r2SCAN gives Pd4Zn3In2 in C2/m a universal elastic anisotropy (A<sub>U</sub>) of 1.3.
r2SCAN predicts that VInSn<sub>4</sub> in P4/mcc has a universal elastic anisotropy (A<sub>U</sub>) of 0.79.
r2SCAN predicts that Ba<sub>2</sub>Pt<sub>4</sub>Ga<sub>3</sub>Sn in P-4m2 has a universal elastic anisotropy (A<sub>U</sub>) of 1.9.
r2SCAN gives BaCo2N2 in I4/mcm a universal elastic anisotropy (A<sub>U</sub>) of 8.0.
r2SCAN+rVV10 predicts that Ba<sub>2</sub>GaSbAs in P2<sub>1</sub>/m has a universal elastic anisotropy (A<sub>U</sub>) of 0.86.
r2SCAN predicts that ZrTi<sub>2</sub>Rh<sub>3</sub> in P4/mmm has a universal elastic anisotropy (A<sub>U</sub>) of 0.33.
r2SCAN gives Fe4Rh2GaSi in P-4m2 a universal elastic anisotropy (A<sub>U</sub>) of 7.4.
r2SCAN predicts that V<sub>6</sub>GaAs in Pm-3 has a universal elastic anisotropy (A<sub>U</sub>) of 0.28.
r2SCAN predicts that MgZr5Ru4 in P4/mmm has a universal elastic anisotropy (A<sub>U</sub>) of 0.66.
r2SCAN predicts that SmRu<sub>2</sub> in Fd-3m has a universal elastic anisotropy (A<sub>U</sub>) of 1.8.
r2SCAN gives Fe<sub>2</sub>MnGe in F-43m a universal elastic anisotropy (A<sub>U</sub>) of 33.
r2SCAN predicts that Sr<sub>3</sub>In<sub>2</sub>Sn in Cmmm has a universal elastic anisotropy (A<sub>U</sub>) of 1.1.
r2SCAN gives Ni<sub>2</sub>PdCu in P4/mmm a universal elastic anisotropy (A<sub>U</sub>) of 1.0.
r2SCAN gives La2RhIr3P4 in P-4m2 a universal elastic anisotropy (A<sub>U</sub>) of 0.18.
r2SCAN predicts that La2Pt3AlSi4 in P-4m2 has a universal elastic anisotropy (A<sub>U</sub>) of 0.11.
r2SCAN predicts that CaYIrGe<sub>2</sub> in C2/m has a universal elastic anisotropy (A<sub>U</sub>) of 1.2.